{"formula": "ZrTaSe2Te2", "sg": "P-3m1", "xc": "r²SCAN", "density of electronic states g(E) within roughly 0.4 eV on either side of the Fermi level [states/eV per atom]": 0.389}
{"formula": "NiPtBi2O8", "sg": "P2/m", "case": "neutral Ni-on-Bi antisite, 24-atom cell", "xc": "r²SCAN", "density of electronic states g(E) within roughly 0.4 eV on either side of the Fermi level [states/eV per atom]": 0.406, "spin polarization near E_F [%]": -13.24, "maximum site-projected spin moment [μ_B]": 1.443}
{"formula": "Ag9In5", "sg": "P3m1", "case": "Al substituting for In (site 2 of 5), 20% Al", "xc": "PBEsol", "density of electronic states g(E) within roughly 0.4 eV on either side of the Fermi level [states/eV per atom]": 0.316}
{"formula": "tetragonal MgRh4Zn2Ge", "sg": "#123", "xc": "r2SCAN+D3(BJ)", "density of electronic states g(E) within roughly 0.4 eV on either side of the Fermi level [states/eV per atom]": 0.304}
{"formula": "tetragonal NiCuZnAl", "sg": "#99", "case": "neutral Cu vacancy, 32-atom supercell", "xc": "HSE12", "density of electronic states g(E) within roughly 0.4 eV on either side of the Fermi level [states/eV per atom]": 0.241}
{"formula": "cubic Pd3In", "sg": "#221", "case": "vanadium dopant on an In site, sublattice concentration 1/8", "xc": "HSE06", "density of electronic states g(E) within roughly 0.4 eV on either side of the Fermi level [states/eV per atom]": 0.448}
{"formula": "orthorhombic Co8InGaAl6", "sg": "#69", "xc": "BEEF-vdW", "density of electronic states g(E) within roughly 0.4 eV on either side of the Fermi level [states/eV per atom]": 0.554}
{"formula": "tetragonal La2NiPtPd4B", "sg": "#107", "xc": "r²SCAN", "density of electronic states g(E) within roughly 0.4 eV on either side of the Fermi level [states/eV per atom]": 0.365, "alloy formation enthalpy from the I4/mmm parent compounds La2Pt2Pd4B and La2Ni2Pd4B [meV/atom]": 3.557}
{"formula": "LaPd8In2", "sg": "P-1", "xc": "r²SCAN", "density of electronic states g(E) within roughly 0.4 eV on either side of the Fermi level [states/eV per atom]": 0.389}
{"formula": "Nb3V2C2N3", "sg": "P3m1", "case": "neutral N vacancy (next to 3 Nb and 3 V), 40-atom cell", "xc": "HISS", "density of electronic states g(E) within roughly 0.4 eV on either side of the Fermi level [states/eV per atom]": 0.367}
{"formula": "orthorhombic CrPd6Zn", "sg": "#47", "case": "Ni dopant on a Pd site (next to 2 Cr, 8 Pd and 2 Zn), sublattice concentration 1/24", "xc": "PBEsol", "density of electronic states g(E) within roughly 0.4 eV on either side of the Fermi level [states/eV per atom]": 1.014, "spin polarization near E_F [%]": -0.96, "maximum site-projected spin moment [μ_B]": 2.736}
{"formula": "orthorhombic Ca2Au3Ga4Al", "sg": "#21", "xc": "MS-B86bl", "density of electronic states g(E) within roughly 0.4 eV on either side of the Fermi level [states/eV per atom]": 0.395}
{"formula": "D022 niobium trialuminide", "sg": "#139", "case": "Pt dopant on a Nb site, sublattice concentration 1/9", "xc": "r²SCAN", "density of electronic states g(E) within roughly 0.4 eV on either side of the Fermi level [states/eV per atom]": 0.167}
{"formula": "monoclinic molybdenum monoboride (MoB)", "sg": "#15", "case": "Au dopant on a Mo site, sublattice concentration 1/14", "xc": "r²SCAN", "density of electronic states g(E) within roughly 0.4 eV on either side of the Fermi level [states/eV per atom]": 0.408}
{"formula": "tetragonal Ti4NiCu", "sg": "#123", "case": "Zn dopant on a Ni site, sublattice concentration 1/4", "xc": "HSE06", "density of electronic states g(E) within roughly 0.4 eV on either side of the Fermi level [states/eV per atom]": 0.479}
{"formula": "triclinic YRuAl11", "sg": "#2", "case": "neutral N at an interstitial site, 26-atom supercell", "xc": "HSEsol+SOC", "density of electronic states g(E) within roughly 0.4 eV on either side of the Fermi level [states/eV per atom]": 0.314}
{"formula": "trigonal TiHfTaSe6", "sg": "#156", "xc": "r2SCAN-L", "density of electronic states g(E) within roughly 0.4 eV on either side of the Fermi level [states/eV per atom]": 0.344}
{"formula": "HfNb11", "sg": "C2/m", "xc": "HSE03", "density of electronic states g(E) within roughly 0.4 eV on either side of the Fermi level [states/eV per atom]": 1.251}
{"formula": "monoclinic V5GaGe2", "sg": "#15", "case": "neutral Ge-on-vanadium antisite defect (6-fold site), 32-atom supercell", "xc": "r²SCAN", "density of electronic states g(E) within roughly 0.4 eV on either side of the Fermi level [states/eV per atom]": 0.756}
{"formula": "orthorhombic Ca2TiNi3As4", "sg": "#21", "case": "P dopant on an As site (site 2 of 3), sublattice concentration 1/12", "xc": "HSE06", "density of electronic states g(E) within roughly 0.4 eV on either side of the Fermi level [states/eV per atom]": 0.324}
{"formula": "rhombohedral Sc4Au3Sn", "sg": "#166", "case": "Al dopant on a Sn site, sublattice concentration 1/4", "xc": "HSE06", "density of electronic states g(E) within roughly 0.4 eV on either side of the Fermi level [states/eV per atom]": 0.488}
{"formula": "orthorhombic Au5Cu3", "sg": "#65", "xc": "HSE06", "density of electronic states g(E) within roughly 0.4 eV on either side of the Fermi level [states/eV per atom]": 0.214}
{"formula": "WVO4", "sg": "I41md", "case": "N substituting for O (next to 2 V and 1 W), 4.17% N", "xc": "r2SCAN-L", "density of electronic states g(E) within roughly 0.4 eV on either side of the Fermi level [states/eV per atom]": 0.380}
{"formula": "YMo6Se8", "sg": "R-3", "xc": "vdW-DF-C09", "density of electronic states g(E) within roughly 0.4 eV on either side of the Fermi level [states/eV per atom]": 0.335}
{"formula": "monoclinic Sn4Ge3C", "sg": "#8", "xc": "r²SCAN", "density of electronic states g(E) within roughly 0.4 eV on either side of the Fermi level [states/eV per atom]": 0.109}
{"formula": "hexagonal Th7Te12", "sg": "#174", "xc": "HSE06", "density of electronic states g(E) within roughly 0.4 eV on either side of the Fermi level [states/eV per atom]": 0.254}
{"formula": "orthorhombic MnAl6", "case": "Ag dopant on an Al site (site 2 of 3), sublattice concentration 1/24", "xc": "HISS", "density of electronic states g(E) within roughly 0.4 eV on either side of the Fermi level [states/eV per atom]": 0.200}
{"formula": "orthorhombic Co7Ge", "sg": "#25", "case": "neutral Co-on-Ge antisite defect, 32-atom supercell", "xc": "r²SCAN", "density of electronic states g(E) within roughly 0.4 eV on either side of the Fermi level [states/eV per atom]": 0.815, "spin polarization near E_F [%]": -64.30, "net spin magnetisation per cell [μ_B]": 49.93, "maximum site-projected spin moment [μ_B]": 1.892}
{"formula": "tetragonal TaMo3", "sg": "#123", "case": "vanadium dopant on a Mo site (site 1 of 4), sublattice concentration 1/24", "xc": "HSE06", "density of electronic states g(E) within roughly 0.4 eV on either side of the Fermi level [states/eV per atom]": 0.437}
{"formula": "monoclinic NbVSe4", "sg": "#12", "xc": "rVV10", "density of electronic states g(E) within roughly 0.4 eV on either side of the Fermi level [states/eV per atom]": 0.428, "spin polarization near E_F [%]": -23.81, "maximum site-projected spin moment [μ_B]": 1.152, "alloy formation enthalpy from the P63/mmc parent compounds NbSe2 and VSe2 [meV/atom]": 5.128}
{"formula": "tetragonal Sc2AgSi2", "sg": "#127", "xc": "BLYP", "density of electronic states g(E) within roughly 0.4 eV on either side of the Fermi level [states/eV per atom]": 0.512}
{"formula": "hexagonal Sc3Zr3MnSb2", "sg": "#189", "xc": "PBEsol", "remark": "doubtful: it relaxed to a cell whose proportions differ from the given one's by over 8%", "density of electronic states g(E) within roughly 0.4 eV on either side of the Fermi level [states/eV per atom]": 1.100, "spin polarization near E_F [%]": 2.46, "maximum site-projected spin moment [μ_B]": 0.749}